Computed values

- Hf2SnS5Te (P3m1), neutral Hf vacancy (3-fold site), supercell size: 36 atoms: HSE06+D3(BJ) density of electronic states g(E) within roughly 0.4 eV on either side of the Fermi level 0.071 states/eV per atom
- Mg4VO5 (I4/m): r²SCAN+D3(BJ)-ATM (remark: not the ground state) enthalpy of formation -2.85 eV atom⁻¹
- V3TaNb2C6 (P-1), Zr substitutional on Nb, 1 of 4 replaced: PET-OMAD-S (machine-learned potential) energy of substitution -0.62 eV
- Cu8In3Sn (Cm), neutral interstitial N, 36-site supercell, all Δμ = 0 relative to the elemental phases: DFT-PBEsol energy of formation 2.27 eV
- Sc3ZrSn2N2 (P3m1), neutral N vacancy (next to 3 Sc and 3 Zr), supercell size: 32 atoms: DFT-r2SCAN density of electronic states g(E) within roughly 0.4 eV on either side of the Fermi level 0.422 states/eV per atom
- NbRh2Al(110) slab (P4/mmm), 4.1 Å thick: TM computed band gap 0.00 eV
- VCr8(110) slab (I4/mmm), 12.0 Å thick: DFT-HSE06 density of electronic states g(E) within roughly 0.2 eV on either side of the Fermi level 0.546 states/eV per atom
- NaAsS2 (Cc), neutral Na vacancy, supercell size: 32 atoms: DD-RSH-CAM (remark: doubtful) net μ_spin per cell 0.500 μ_B, maximum atom-resolved spin moment 0.086 μ_B
- Au3AgSn3 (R-3): DFT (LDA) (remark: doubtful: it includes the strain energy of another functional's geometry) enthalpy of formation -0.08 eV atom⁻¹
- Pt4Pd4Bi (I4/mmm): DFT-r2SCAN density of electronic states g(E) within roughly 0.2 eV on either side of the Fermi level 0.943 states/eV per atom
- eulytite (Bi4Si3O12), Sc substitutional on Bi, 1 of 8 replaced: SevenNet-0 (machine-learned potential) energy of substitution -5.03 eV
- Hf2ZrS2Se4, neutral S-on-Se antisite (next to 2 Hf and 1 Zr) in a sheet, supercell size: 27 atoms: DFT-PBEsol ionization energy 5.71 eV